r²SCAN gives SbO2 [Pna21] a net moment of 0.00 μB per atom.
r2SCAN+rVV10 gives PbSr4Te5 [#87] a net moment of 0.00 μB per atom.
r²SCAN gives Ba2CuO5B [#4] a volume of 15.5 Å³ per atom.
r²SCAN predicts that Ni2TiMg [#225] has a net moment of 0.00 μB per atom.
r²SCAN predicts that fluorite-type CoSi2 [Fm-3m] has a shear modulus of 80 GPa and a Young's modulus of 211 GPa. In experiments on CoSi2 (Fm-3m), the Young's modulus is 160 GPa.
r²SCAN gives AlFe2C [#194] a density of 5.95 g/cm³, a cohesive energy of 5.09 eV/atom and a states at Fermi level of 0.314 per eV per atom.
r²SCAN gives GaW [#57] a density of 11.98 g/cm³, an energy above competing phases of 85 meV/atom, a cohesive energy of 5.37 eV/atom and a states at Fermi level of 0.29 per eV per atom.
r²SCAN gives Y2O3 [R3] a bulk modulus of 83 GPa. When Y2O3 (cubic, Ia-3) is measured, the bulk modulus is 150 GPa.